[DFT-HSE06] 4H-SiC (P63mc), Ag on Si's site, on the hexagonal site of Si, net spin 1 μB at charge -2 and 0 μB at charge -3, in a metastable form at charge -3 (remark: such barriers missed their lab check, and real ones can be far lower): classical barrier to electron trapping by the defect in charge state -2, from configuration-coordinate curves = 0.11 eV, Marcus barrier height for electron trapping at the defect with charge -2 = 0.12 eV
[r2SCAN ΔSCF on r2SCAN+rVV10 geometries] Ru(0001) with one hcp-bound O atom per four top-layer Ru atoms (2×2 periodicity), As atom (bonded to 3 Ru of the surface) of reacted AsH3 (split into As (on Ru) and 3 × H (on Ru)), coverage 0.99 per nm² (remark: not checked against measurements; other products may be lower): As 3d5/2 binding energy shift relative to As bonded to 3 H in gas-phase AsH3, with the work function of the adsorbate-free surface added = -3.45 eV, As 3d5/2 BE shift due to initial-state effects, relative to As with bonds to 3 H in AsH3 vapor, with the adsorbate-free surface's WF added = 0.90 eV, screening contribution to the As 3d5/2 binding energy shift with respect to As bound to 3 H in gaseous AsH3, with the work function of the adsorbate-free surface added = -4.35 eV
[ωB97X-D3(BJ)] gaseous NiF(OH)⁻, doublet, anion of: fluoro(hydroxo)nickel: ω_1 (harmonic, 6 modes in ascending order) = 139 cm^-1, ω_2 (harmonic, 6 modes in ascending order) = 193 cm^-1, ω_3 (harmonic, 6 modes in ascending order) = 485 cm^-1, ω_4 (harmonic, 6 modes in ascending order) = 612 cm^-1, ω_5 (harmonic, 6 modes in ascending order) = 702 cm^-1, ω_6 (harmonic, 6 modes in ascending order) = 3848 cm^-1
[HSE06+D3(BJ)] interstitial hydrogen close to the interface of a-HfO2 on 1L MoS2, 5.4 Å into the amorphous HfO2 from interface 2, bonded to 1 O at charge +1, bonded to 3 Hf at charge -1 (remark: one site in one model; one charge is only metastable; this method missed its lab check; includes rebonding): 1D configuration coordinate offset ΔQ, charge states +1/-1 = 10.5 amu^½ Å
[r2SCAN+rVV10 on rev-vdW-DF2 geometries] bare Mo(110), ordered monolayer of the amine C10H6F17N (R-NH2 → RNH2*, R = 1H,1H,2H,2H-perfluorodecyl), 2.86 molecules per nm², 1 per cell (remark: not checked against measurements): energy change per molecule on reaction of the gas with the uncoated surface (negative if energy is released) = -2.14 eV, surface work function prior to functionalisation = 4.76 eV
[DFT-r2SCAN] amorphous 2:1:2 indium-gallium-zinc oxide, Ga atom (neighbours O at 1.89, 1.90 and 1.91 Å; nearest metal Zn at 3.02 Å; 1.78 Å from the defect) with the most spin in its sphere at an O vacancy (charge +1; the missing O was bonded to 3 In and 1 Ga; nearest metals Ga at 1.8 Å, In at 2.4 Å, In at 2.4 Å, In at 2.5 Å and Ga at 3.6 Å) (remark: not checked against measurements; a learned potential made the glass; this method's Ga and In couplings were 30 to 70% too small in two measured radicals; the isotropic part lacks core polarization; this form is never the stable one in HSE06): ⁶⁹Ga isotropic HFC constant = 2283 MHz, smallest-magnitude principal value of the ⁶⁹Ga hyperfine tensor = 2212 MHz, principal value of A(⁶⁹Ga) with the second-largest magnitude = 2214 MHz, largest-magnitude ⁶⁹Ga A-tensor principal component = 2422 MHz
[a mean-field microkinetic model on optB88-vdW//rev-vdW-DF2 (worse than guessing on published processes)] thermal ALD of TaN on N-terminated ε-TaN(10-11) from TaF5, then (CH3)3CNH2, doses: 10 Pa for 2 s then 100 Pa for 10 s, with 5 s purges (remark: this model missed its lab check; the model lacks some of a nitride's states, so a lack of growth may be false; no growth of TaN; that may be false, as this functional puts deposition too far uphill): net N growth per cycle at 100 °C = 0.00 atoms/nm², net Ta growth per cycle at 100 °C = 0.00 atoms/nm²
[DFT-r2SCAN] amorphous 1:2:1 indium-gallium-zinc oxide, O atom (bonded to 2 In, 1 Ga and 1 Zn at 1.93 to 2.32 Å), defect-free, quenched sample 3 (remark: such values missed their lab check; a learned potential made the glass): ¹⁷O NMR quadrupolar coupling parameter C_Q = 3.08 MHz, asymmetry parameter of the nuclear quadrupole interaction = 0.35
[r2SCAN+rVV10//rev-vdW-DF2] tungsten disilicide (WSi2) (I4/mmm), (213) slab, axes: 3.2 × 3.2 × 7.9 Å (remark: not checked against measurements): surface energy γ = 3.0 J/m2
[PBEsol ΔSCF on r2SCAN+rVV10 geometries] clean (0001) face of Al2O3 in the alpha phase, Si atom (bonded to 2 H and 2 N, and to O of the surface) of intact adsorbed SiH2(NHtBu)2, coverage 0.73 per nm² (remark: not checked against measurements; partly dissociated, with a bond stretched by over 18%; a bond of the surface opens): core-level Si 2p3/2 binding-energy shift (relative to Si bonded to 2 H and 2 N in gaseous SiH2(NHtBu)2) = 0.32 eV
[HSE06 on r2SCAN geometries] a-InGaZnO4 obtained at a quenching rate of 3 K ps⁻¹, Ga atom (bonded to 4 O; 3.61 Å from the defect) at interstitial H (charge -1; as H on metal; nearest metals Zn at 1.7 Å, In at 1.8 Å, In at 2.8 Å, Ga at 3.3 Å and Zn at 3.5 Å) (remark: such values missed their lab check; a learned potential made the glass; usually not the lowest form at this charge): ⁷¹Ga QCC (C_Q) = 15.4 MHz
[r2SCAN+rVV10] freestanding (110)-oriented cubic fluorite CeO2 (Fm-3m) film 8 cation layers thick, at -2% biaxial strain, bare (remark: not checked against measurements): surface energy γ (mean of both faces, relative to the equally strained crystal) = 1.4 J/m2, energy relative to the bulk cubic (fluorite, Fm-3m) phase without strain = 476.2 meV per cation, energy of the equally strained crystal that it was cut from relative to the bulk cubic (fluorite, Fm-3m) phase without strain = 30.8 meV per cation, absolute electrostatic potential energy difference between the vacuum regions on either side of the slab = 0.00 eV
[DFT-PBEsol] Ti-alloyed polar Pca2₁ HfO2 with Ti on 6.25% of cation sites, (111) film at 0% biaxial strain, one quasi-random Hf30Ti2O64 cell, uniform polarization reversal with oxygen crossing the cation planes, through Pbcm (remark: the same calculation in r2SCAN+rVV10 missed its lab check; real films switch at far lower fields): homogeneous-switching coercive field from the path's steepest slope, forward = 17.1 MV/cm, theoretical intrinsic coercivity from the steepest slope of the polarization-reversal path, backward = 17.6 MV/cm
[r2SCAN+rVV10] β-Si3N4(0001) (NH2: 6.0 nm⁻², NH: 6.0 nm⁻²), band of the N-H stretch of weakly hydrogen-bonded NH bonded to two Si (one mode per cell) at the reacting site before the step N-H* + Hf(NMe2)4 → N-Hf(NMe2)3* + HNMe2, 1.5 nm² cell (remark: not checked against measurements): infrared intensity per cell for polarization perpendicular to the surface = 12 km/mol
[HSE06 (relaxed in HSE06)] hydrogen interstitial (H_i) in a-In-Ga-Zn-O with In:Ga:Zn = 5:1:6, 162-atom sample no. 4, Fermi level at the conduction band minimum, against ½H2 (remark: a learned potential made the glass; not checked against measurements): min. E_f over sites (charge state +1) = -0.95 eV, formation energy E_f at the most favorable site for charge -1, with the -1 state restricted to the hydride = 0.99 eV, defect formation energy at the lowest-energy site (q = -1, OH beside two trapped electrons) = 0.40 eV
[r2SCAN+rVV10] amorphous SiO2 of ordinary density, built by bond switching, one H2 molecule, at one cell's lowest site, centred 2.99 Å from the nearest atom of the undisturbed glass, closest contact H to O 2.64 Å, at rest (remark: the glass is a bond-switching model): guest harm. vib. freq. (highest, glass fixed) = 4350 cm^-1, 2nd highest harmonic vibrational wavenumber of the guest in the rigid glass = 240 cm^-1, 3rd highest harmonic frequency of the guest (host atoms fixed) = 230 cm^-1, ω_harm of the guest (4th highest mode, fixed host) = 210 cm^-1, ω_harm of the guest (5th highest mode, fixed host) = 170 cm^-1, ω_harm of the guest (6th highest mode, fixed host) = 130 cm^-1
[r2SCAN+rVV10] Si(111) surface with each outermost Si atom capped by one H atom, C atom (in C5H3F6O2; bonded to H, O and 2 C) of reacted hexafluoroacetylacetone (enol) (turned into C5H3F6O2 (with H from the slab, on Si)), coverage 0.87 per nm² (remark: other products may be lower): d(C–H) = 1.10 Å, d(C–O) = 1.43 Å, shortest C–C bond = 1.49 Å, upper end of the C–C bond-length range = 1.53 Å, height h above the top non-H atom of the adsorbate-free slab = 2.6 Å
[harmonic transition-state theory on RPBE//rev-vdW-DF2] formation of cyclo[CH(SiCl2)CHCHCHCH]* and Cl* from cyclo[CH(SiCl3)CHCHCHCH]* on the Si termination of PtSi(011) (lattice constants b < a < c): log10 kf(200 °C) in s⁻¹ = 1.3, log10 kf(300 °C) in s⁻¹ = 3.3, log10 kf(400 °C) in s⁻¹ = 4.8, log10 kb (s⁻¹ per site, unit coverages) at 300 °C = -0.6, base-10 logarithm of the reactive sticking coefficient at 300 °C = -8.2
[r2SCAN + Landauer transport] Σ13 (510)[001] symmetric tilt grain boundary in bcc W (remark: this method missed its lab check): RA product = 0.774 fΩ m², mean reflection coefficient for electrons = 40.5 %, area-normalised Landauer conductance, G/A = 0.5233 ×10¹⁵ S/m²
[DFT-PBEsol] polar orthorhombic (Pca21) ZrO2 with Sr on 3.12% of the cation sites and compensating vacancies on 1.56% of the O sites, (001) film at -2% biaxial strain, one quasi-random Zr31SrO63 cell, uniform polarization reversal through the tetragonal structure (remark: not checked against measurements): ferroelectric switching barrier = 36.7 meV per formula unit, energy difference between the reversed and initial states at fixed dopant positions = 28.5 meV per formula unit, spontaneous polarization Ps (half the switched charge along c) = 53.1 μC/cm2
[DLPNO-CCSD(T)/CBS//B3LYP-D4 plus ωB97M-V/SMD solvation] wet-etch step in which aqueous HF2⁻ cleaves SiCl2(OH)-Cl at the Si-Cl bond, 3 further explicit waters, etchant at 1 mol/L, associative path (remark: this method missed its lab check): Gibbs free energy barrier at 25 °C (largest rise from the reactants or any preceding minimum) = 36.4 kJ/mol, log10 k (Eyring, per bond, k in s⁻¹, 25 °C, 1 M etchant) = 6.4
[DFT-PBEsol] perovskite-phase LaErO3, stress-free, space group Pnma, pseudocubic axes a ≤ b ≤ c, single domain at 0 K and fixed strain: minimum principal static relative permittivity = 28.8, intermediate principal static dielectric constant = 32.7, largest principal zero-frequency dielectric constant = 50.6
[DFT-r2SCAN] additional copper atom in the amorphous Ta75Si25 matrix, relaxed from the largest voids, mean over sites (remark: a learned potential made the glass): Bader partial charge of copper at the transition state of the lowest-activation-energy hop = -0.85 e, QTAIM atomic volume of Cu at the saddle point of the hop with the smallest migration barrier = 14.3 Å³, Cu magnetic moment at the saddle point of the easiest hop = 0.0 Bohr magnetons, nearest-neighbor distance of Cu at the saddle point of the lowest-barrier hop = 2.31 Å
[ωB97M-V/SMD//B3LYP-D4] breaking of the Ga-Sb bond in a cluster model of GaSb, Ga(OH)2(H2O)-SbH2, on reaction with HF in the aqueous phase, 3 further explicit waters, etchant at 1 mol/L, a path on which the metal first binds the new group (remark: this method missed its lab check; the metal has fewer neighbors than in many solids, so may react far more easily than its film; the metal may hold too few waters; ωB97M-V's barriers on metals are below measured ones): in vacuo electronic energy contribution to the free energy of activation at 25 °C = 147.7 kJ/mol, implicit solvation contribution to the free energy barrier at 25 °C = -28.7 kJ/mol, ZPE part of the Gibbs barrier (25 °C) = -14.8 kJ/mol, thermal enthalpy contribution to the Gibbs free energy of activation at 25 °C = -3.3 kJ/mol, activation entropy term −TΔS‡ at 25 °C = 7.9 kJ/mol